| Compound | Space group | System | Theory | Result | experimental value |
|---|---|---|---|---|---|
| ArHfCl3 | P63/mmc | - | r2SCAN+rVV10, from the optical spectrum | plasma energy of the free electrons 2.54 eV | - |
| rock-salt AgO | - | - | r2SCAN+rVV10 | formation energy -0.09 eV per atom | Ag2O2 (P21/c): formation enthalpy -5.8 kcal/mol (298 K) |
| Ti₃K₂O₇ | Aem2 | gap: G0W0 | the Bethe-Salpeter equation (on r2SCAN's bands) | binding energy of the lowest singlet exciton by the Bethe-Salpeter equation 1.785 eV; height of the first bright exciton above the lowest singlet 0.000 meV; separation of the lowest singlet from the first that isn't dark 0.000 meV; total oscillator strength of the first bright exciton 0.20 per nm³; best-polarised oscillator strength of the first bright exciton 0.6 per nm³ | - |
| ZrAs | Fm-3m | - | DFT (PBEsol) | phonon-limited resistivity at 300 K along the best direction 34.56 μΩ cm; ratio of the highest to the lowest resistivity by direction 1.00; phonon-limited resistivity at 77 K by Ziman's formula 6.61 μΩ cm; rise of the phonon-limited resistivity with temperature at 300 K 0.35 % per K; Drude lifetime of the electrons at 300 K 3.9 fs; plasma energy in PBEsol 6.06 eV | - |
| WScC₂ | P6₃/m | - | DFT (PBEsol) | shear modulus 151 GPa; Young's modulus 380 GPa | - |
| LaB₆ | Pm-3m | - | PBEsol, fully quasi-harmonic | mean linear thermal expansion at 300 K in the full quasi-harmonic approximation by PBEsol 5.5 10⁻⁶/K | linear thermal expansion coefficient 6.4 10⁻⁶/K (293 to 1073 K) |
| AlSi₇O₅N₇ | P1 | - | hybrid DFT (HSE06) | calculated least direct gap 6.15 eV | - |
| NdLi₅B₁₆O₂₈ | P1 | - | r2SCAN, at 300 K with vibrations | volume at 300 K with vibrations by r2SCAN 9.76 Å³ per atom | - |